First-principles data

Task: estimate the DFT-PBE result for AgO3V (Fd-3m).
Answer: compression modulus 142 GPa

Task: estimate the EAM (force field) result for AlCoCuW (Pmm2) (remark: doubtful: it relaxed to a cell whose proportions differ from the given one's by over 8%).
Answer: polycrystalline shear modulus in the Voigt-Reuss-Hill approximation 43.51 GPa, Hill-averaged Young's modulus 119.5 GPa, ν_H 0.373, longitudinal wave velocity of the polycrystalline aggregate 4.647 km s⁻¹, transverse elastic wave velocity in the polycrystal 2.089 km s⁻¹ and Debye temperature derived from elastic moduli 291.9 K

Task: estimate the DFT-r2SCAN result for In3Ga2As5 (R3m).
Answer: lattice constant a 4.197 angstrom, length of lattice vector c 51.53 angstrom, density 5.440 g cm⁻³, average nearest-neighbor distance ⟨d_NN⟩ 2.529 angstrom, smallest first-neighbour distance of indium 2.602 angstrom and d_max from In to its first coordination shell 2.646 angstrom

Task: estimate the DFT-r2SCAN result for wurtzite FLi.
Answer: calculated E_g^dir 8.452 eV
Experiment gives FLi (Fm-3m) a band gap of 14.0 eV (approximate value).

Q: What does rSCAN give for GePdPtSi (Pmn21)?
A: The electronic density of states near the Fermi level (within about 0.2 eV) is 0.228 states/eV per atom.

Q: What does MACE-MPA-0 (machine-learned potential) give for B2CoFe2Pt (Fmm2) (remark: without LO-TO splitting)?
A: The highest-frequency Γ mode without LO–TO splitting is 525 1/cm.

Task: estimate the PBE0@PBE result for BiCa2O6Ta (Pmm2).
Answer: calculated E_g^dir 3.885 eV

Q: What does DFT-PBE give for Ti2WMoSi4 (Pm) (+2% biaxial strain in the (001) plane)?
A: The volume per atom is 14.9 A^3/atom.